Within r²SCAN+rVV10 with HSE06 band edges, strontium fluoride (111) [Fm$\bar{3}$m] on top of CaIn$_{2}$P$_{2}$(0001) [P6$_{3}$/mmc] is found to have a band offset VBM(SrF$_{2}$) − VBM(CaIn$_{2}$P$_{2}$) of -5.41 eV and a band offset CBM(SrF$_{2}$) − CBM(CaIn$_{2}$P$_{2}$) of 2.52 eV.
Co$_{2}$MnSi(110) [Fm$\bar{3}$m] on a lithium bromide (110) [Fm$\bar{3}$m] substrate, lattice match 2 was studied in r²SCAN+rVV10 (remark: this method failed a lab check: work of separation), where its interfacial work of separation equals 0.636 J/m^2.
Within r²SCAN+rVV10 with HSE06 band edges, Bi$_{3}$Se$_{4}$(0001) [R$\bar{3}$m] deposited on hafnium diselenide (0001) [P$\bar{3}$m1] (remark: this method failed a lab check: a barrier's change between two metals on one substrate) is found to have a Φ$_{Bn}$ of 0.226 eV and a Φ$_{Bp}$ of 0.773 eV.
Within r²SCAN+rVV10 with HSE06 band edges, calcium fluoride (111) [Fm$\bar{3}$m] on top of barium aluminate (0001) [P6$_{3}$22] is found to have a band offset VBM(CaF$_{2}$) − VBM(BaAl$_{2}$O$_{4}$) of -2.42 eV and a band offset CBM(CaF$_{2}$) − CBM(BaAl$_{2}$O$_{4}$) of 1.44 eV.